DFT results

With HSE06, we obtain for the Ca6GaZn5 (010) surface [Cmmm] (22.9 Å thick film) (remark: doubtful: it includes the strain energy of another functional's geometry) a surface formation energy of 0.69 J m⁻².
Calculations on the Ge4NiPt2 (11-20) surface [R-3m] (9.8 Å thick film) with PBEsol (remark: doubtful: the cells may differ in a second way, such as a distortion that only some of them made, so their differences needn't come from the stated change) yield a surface formation energy of 1.12 J m⁻².